DFT results

dehydrated amorphous SiO2 with strained, exposed Si sites and 1.4 free OH/nm², O atom (in C5H9O2; bonded to C; accepting an H bond from O) of reacted tBuCOOH (split into C5H9O2 (on Si) and H (on O)), at a coverage of 0.69/nm² | HSE06 ΔSCF on r²SCAN+rVV10 geometries (remark: its lab check passed, but had no case like this; one small patch, and a learned potential made the glass; the surface is metastable, as it has a lower form; other products may be lower) | core-level O 1s binding energy (from the vacuum level of the adsorbate-free surface, calibrated to one measured line): 538.03 eV | core-level O 1s binding-energy shift (relative to the substrate's own line): -0.13 eV